ωB97M-V//r²SCAN+rVV10 predicts that the reaction O-[C4H12NSi]* + HfCp2Cl2 → O-Hf(C5H5)2Cl* + [C4H12NSi]Cl (HfCp2Cl2 = dichlorobis(cyclopentadienyl)hafnium) at a full inhibitor layer of bis(dimethylamino)dimethylsilane (bound by SiMe2(NMe2)2 + H* → SiC4H12N* + C2H7N; 2.1 per nm²), less one molecule per cell, on OH-terminated amorphous SiO2 (4.1 OH nm⁻²) (slab cell with a surface area of 1.45 nm²) (remark: not checked against measurements; a spectator ligand has slipped on or left its metal; one patch of a glass that a learned potential made; the reference layer relaxed to a lower form; the slab has a lower form) has an apparent activation energy relative to the separated reactants of 2.06 eV and a barrier height measured from the adsorbed state of 3.04 eV.
HSE06-D3(BJ)//r²SCAN+rVV10 gives the reaction Mo(CO)6 → MoC6O6(NH2)* (in which the surface's Si-N bond parts, with what it took from the surface in brackets) at a full inhibitor layer of HCOOH (bound by HCOOH + NH2* → CHO2* + NH3; 4.3 per nm²) on a-Si3N4 with 4.3 NH2/nm² and 4.3 NH/nm² (slab cell with a surface area of 1.16 nm²) (remark: not checked against measurements; its edge-sharing tetrahedra may be unusually reactive; one patch of a glass that a learned potential made; the slab has a lower form) an apparent activation energy relative to the separated reactants of 0.79 eV, a barrier height measured from the adsorbed state of 1.43 eV, a change in transition-state energy on inhibition, inhibited minus uninhibited, most favourable site on each surface of -0.09 eV and an energy change of reaction from isolated reactants to adsorbed products of -0.74 eV.
r²SCAN+rVV10 gives the reaction Ru(tmm)(CO)3 → Ru(tmm)(CO)2* + CO* (Ru(tmm)(CO)3 = tricarbonyl(trimethylenemethane)ruthenium) at a full inhibitor layer of pentanenitrile (bound by BuCN → C5H8N* + ½ H2; 2.5 per nm²), less one molecule per cell, on bare Ru(0001) (1.57 nm² cell) (remark: not checked against measurements; a higher saddle may lie on the way; an unconfirmed saddle; the inhibitors move aside, over an unknown barrier) an apparent activation energy relative to the separated reactants of -3.16 eV, a barrier height measured from the adsorbed state of 0.19 eV and a change in transition-state energy on inhibition, inhibited minus uninhibited, most favourable site on each surface of 0.78 eV.